LAK ΔSCF on r2SCAN geometries predicts that an In atom (with a share of the trapped electrons; neighbours O at 2.18, 2.18, 2.19 and 2.37 Å; nearest metal Ga at 2.68 Å; 1.85 Å from the defect) at an O vacancy holding one H (charge -1; as H on metal; the missing O was bonded to 1 In, 2 Ga and 1 Zn; nearest metals Ga at 1.8 Å, In at 1.9 Å, Ga at 2.3 Å, Zn at 2.3 Å and Ga at 3.5 Å) in amorphous 3:2:1 indium-gallium-zinc oxide (remark: not checked against measurements; a learned potential made the glass; metals trap two of the electrons, and in HSE06 such forms are almost never as stable as charge +1; without the cell's charged background, about 0.2 eV higher per unit of positive charge) has a XPS chemical shift ΔE_b of the In 3d level relative to its mean in the defect-free film of -0.12 eV.